First-principles data

B3LYP-D4/C-PCM with 12 explicit outer waters gives aqueous [Sb(C4H4O6)(OH)(H2O)2] (square pyramidal, singlet, ligand bound by 1 alcohol O and 1 carboxyl O, protonated at alcohol O and carboxyl O; ligand, in any protonation state: L-tartrate) a mean bond length from Sb to the ligand's alcohol O of 2.057 Å, a d_av(Sb–O_carboxyl) of 2.253 angstrom, a ⟨r(Sb–O_OH)⟩ of 2.022 angstrom, a mean Sb–O(H2O) bond length of 2.583 angstrom, a number of hydrogen bonds donated to outer-sphere water molecules of 6 and a number of hydrogen bonds donated to the solute by outer-shell water molecules of 6.